formula; space group; case; method; remark; result
Pb5SnS6 (010) surface; C2/m; 18.7-Å-thick slab; DFT-r2SCAN; -; E_vac − E_VBM 4.0 eV
SrPd2Si2 (100) surface; I4/mmm; 4.3-Å-thick slab; HSEsol; doubtful; density of states within about 0.2 eV of the Fermi energy 0.498 states/eV per atom
AgSbSe3; C2/m; neutral antisite Se on the Ag sublattice, vs. pure elements, 30 atoms/cell; r²SCAN+D3(BJ); doubtful: it includes the strain energy of another functional's geometry; formation energy 0.7 eV
PtPb2; I4/mcm; -; LDA (VWN); -; density of states within about 0.2 eV of the Fermi energy 0.522 states/eV per atom
NdScGe (001) surface; I4/mmm; 7.9-Å-thick slab; PBEsol+SOC; -; net magnetic moment μ 1.3 μ_B/atom
Al4PAsSb2; Amm2; substitutional Si impurity at the P site, 1 out of 4; MACE-MPA-0 (machine-learned potential); -; substitution energy E_sub 1.5 eV
ULa2O6 (11-20) surface; P-3m1; 3.9-Å-thick slab; DFT-HSE06; -; E_vac − E_VBM 6.1 eV
TaPt4; I4/m; -; DFT-PBEsol; -; lowest zone-centre optic mode frequency (negative when imaginary) 101.2 cm^-1